DFT results

Crystal  Space group  Method  Remark  ΔE$_{f}$ [eV atom⁻¹]
Mn$_{2}$Fe$_{5}$Co  I4mm, No. 107  DFT-PBEsol  -  0.0
Hf$_{2}$ZrNbN$_{4}$  P$\bar{6}$m2, No. 187  PET-MAD-S 1.6 (machine-learned potential)  -  -1.8
SrAuGa2Sn  Imm2  PBEsol+D3(BJ)  doubtful: it includes the strain energy of another functional's geometry  -0.6
YSc$_{5}$S$_{6}$  C2/m, No. 12  BEEF-vdW  doubtful: it includes the strain energy of another functional's geometry  -1.9